First-principles data

| crystal | symmetry | method | computed least direct gap [eV] |
|---|---|---|---|
| KZn4As3 | P4/mmm | HSE06 hybrid DFT | 0.79 |